Computed values

Task: estimate the HSE12s result for the (111) surface of Mg2C (Fm-3m) (9.4 Å film).
Answer: valence band maximum below the vacuum level 3.2 eV

Task: estimate the HSE06 result for a (100)-oriented surface of orthorhombic ordered GaP0.6As0.4 (#44) (slab thickness = 7.8 Å).
Answer: valence band maximum below the vacuum level 5.7 eV

Q: What does HISS+SOC give for a (100)-oriented surface of tetragonal AgZnAsO4 (#82) (slab thickness = 5.0 Å)?
A: The valence band maximum below the vacuum level is 8.0 eV.

Q: What does rMS-RPBEl give for a (010)-oriented surface of monoclinic Cs2PbSbH (#11) (slab thickness = 7.0 Å)?
A: The valence band maximum below the vacuum level is 2.9 eV.

Task: estimate the PBEsol+D3 result for a sheet of SbAsTe3 (Pnma) (3 layers).
Answer: valence band maximum below the vacuum level 4.6 eV

Q: What does SOGGA give for a (11-20)-oriented surface of trigonal Cd2SnS2Se (#156) (slab thickness = 9.9 Å)?
A: The valence band maximum below the vacuum level is 4.6 eV.

Q: What does r2SCAN+D3(BJ)-ATM give for a (100)-oriented surface of monoclinic ScSeS (#4) (slab thickness = 7.4 Å) (remark: doubtful: the cells may differ in a second way, such as a distortion that only some of them made, so their differences needn't come from the stated change)?
A: The valence band maximum below the vacuum level is 5.1 eV.

Task: estimate the r2SCAN+D3(BJ) result for an atomically thin sheet of monoclinic Sb6Se4Te5 (#12) (2L).
Answer: valence band maximum below the vacuum level 4.9 eV

Q: What does HSE06 give for a (110)-oriented surface of monoclinic Ca2Ti3O8 (#12) (slab thickness = 5.2 Å)?
A: The valence band maximum below the vacuum level is 7.7 eV.

Q: What does TASK give for Se substituting for Br (site 2 of 3) in a sheet of AuAlClBr3 (1 in 18) (remark: doubtful)?
A: The valence band maximum below the vacuum level is 7.1 eV.

Task: estimate the PBEsol result for a (100)-oriented surface of tetragonal Fr2AsOF5 (#107) (slab thickness = 6.4 Å).
Answer: valence band maximum below the vacuum level 5.9 eV

Task: estimate the rSCAN result for a (11-20)-oriented surface of trigonal ordered Al0.5Ga0.5N (#156) (slab thickness = 6.3 Å).
Answer: valence band maximum below the vacuum level 6.1 eV

Q: What does r2SCAN+rVV10 give for a sheet of GeO (Imm2) (1 layer)?
A: The valence band maximum below the vacuum level is 6.1 eV.

Q: What does vdW-DF2 give for an atomically thin sheet of monoclinic HfTeSe4 (#10) (2L)?
A: The valence band maximum below the vacuum level is 5.9 eV.

Q: What does HSE06 give for a (100)-oriented surface of tetragonal BaVNiP2 (#119) (slab thickness = 7.7 Å)?
A: The valence band maximum below the vacuum level is 3.9 eV.

Q: What does HSE06+D3(BJ) give for an atomically thin sheet of monoclinic BaBi2O4 (#12) (2L)?
A: The valence band maximum below the vacuum level is 5.3 eV.